HSE06 hybrid DFT gives LuMoO4 (space group C2/c) a computed band gap E_g of 1.5 eV.
RPBE gives the HfCu (001) surface (space group No. 129) (remark: on (001), with the saddle 0.01 eV below the gas) an E_a(O2(g) dissociative adsorption, RPBE) of 0.00 eV.